Simulation summary

r2SCAN+D3(BJ) run on Y6AsN2S2 (C2/m) finished: formation energy = -1.89 eV per atom
EV93 run on N2H3I3 (P2_1/m), neutral I vacancy (V_I) (site 2 of 3), 32 atoms/cell (remark: doubtful) finished: calculated widest gap near the Fermi level = 0.595 eV
Stillinger-Weber (force field) run on ZnCd3Hg2S4Se2 (P1) finished: transverse speed of sound in a polycrystal = 2.288 km/s, elastic Debye temperature = 259.8 K
BEEF-vdW run on Sr2ZnSbP (Ima2) (remark: doubtful: it includes the strain energy of another functional's geometry) finished: formation energy = -0.86 eV per atom
DFT-r2SCAN run on Ba8Pt2Pd3 (C2/m), neutral Pt on the Pd site (Pt_Pd) (site 2 of 2), 26 atoms/cell finished: mean outward shift of the defect site's first shell of neighbours = -0.033 Å, largest shift of a host atom = 0.035 Å
DFT-r2SCAN run on TiMoN (P4/nmm), (100)-oriented surface, 6.1 Å thick layer finished: surface energy = 2.87 J/m²
DFT (LDA) run on V8Ga4BC3 (R3m) finished: density of states within about 0.4 eV of the Fermi level = 0.532 states/eV per atom
DFT-r2SCAN run on Pd4Au3 (Immm), (010) surface, 9.9 Å film finished: work function = 5.18 eV
DFT-HSE06 run on Ag3Cu7 (P4/mmm), (101)-oriented surface, 11.2 Å thick layer (remark: doubtful: it includes the strain energy of another functional's geometry) finished: surface energy = 1.16 J/m²
DFT-PBEsol run on Al2Zr2TeSe (P4mm) finished: density of states within about 0.4 eV of the Fermi level = 0.670 states/eV per atom, energy of mixing from AlZrTe and AlZrSe in the P4/nmm structure = 17.03 meV/atom
DFT-PBEsol run on NiPdSi (P-62m) finished: bulk modulus = 197 GPa
DFT (LDA) run on Au2GaSn2 (Cmc2_1) (remark: doubtful: it includes the strain energy of another functional's geometry) finished: formation energy = -0.05 eV per atom